Calculated properties

[HSE03+SOC] TiV6Ga (Amm2): calculated band gap = 0.00 eV
[DFT (r2SCAN)] TaNb₃Ni₂ (Amm2), biaxially strained by -0.8% in the (100) plane: lowest optical phonon at the zone centre (negative if imaginary) = 116.6 cm⁻¹
[DFT (PBEsol)] Sb2OSeS (P1): hole mass (harmonic mean over directions) = 0.297 m_e, shear modulus (Hill average) = 13.26 GPa, Young's modulus (Hill average) = 33.93 GPa, Poisson's ratio (Hill average) = 0.280, longitudinal speed of sound in a polycrystal = 2.809 km/s, transverse speed of sound in a polycrystal = 1.553 km/s
[DFT (r2SCAN)] Sb₂Al₃As₅ (I4̄m2), 3 GPa: lattice constant a = 3.939 Å, lattice constant c = 32.22 Å, density = 4.646 g/cm³, mean distance to the nearest neighbour = 2.513 Å, mean distance from the As site to its 4 nearest neighbours = 2.551 Å
[PET-OMAD-S (machine-learned potential)] Ba₃SrIn₄N₄ (I4mm): transverse speed of sound in a polycrystal = 1.464 km/s, elastic Debye temperature = 174.1 K
[hybrid DFT (HSE06)] Ga₄BAs₅ (I4̄m2): calculated band gap = 1.27 eV
[DFT (r2SCAN)] Li6SbO5I (F-43m), on the lattice of Li6PO5I (remark: without LO-TO splitting): highest zone-center phonon = 790 cm⁻¹
[hybrid DFT (HSE06)] SrPtCu (P6̄m2), cell parameters taken from SrPtZn: calculated band gap = 0.00 eV
[DFT (r2SCAN)] CsZn₄BiAs₂ (P4/mmm), 1.5 GPa: lowest optical phonon at the zone centre (negative if imaginary) = -44.26 cm⁻¹
[mBEEF] SrAu₅Zn (I4̄m2): volume = 19.3 Å³ per atom
[hybrid DFT (HSE06)] Cs4Na4Po3Te (I4mm): calculated band gap = 2.22 eV
[DFT (r2SCAN)] Ba4SeS2Te (Pmmm), +1.5% uniaxial strain along [001]: volume = 37.1 Å³ per atom